Compound & Space group & Theory & Magnetic moment per atom [μ_B/atom] \\
\hline
cubic MnIn$_{12}$ & Im-3 & DFT-r2SCAN & 0.3 \\
hexagonal Mo$_{3}$VS$_{8}$ & P-6m2 & rev-vdW-DF2 & 0.1 \\